First-principles data

| crystal | symmetry | method | calculated Eg [eV] |
|---|---|---|---|
| YLaNa2Te4 | P2/m, no. 10 | HSE06 hybrid DFT | 1.96 |
| Lu2Ge2O7 | P43212 | OFR2 | 3.76 |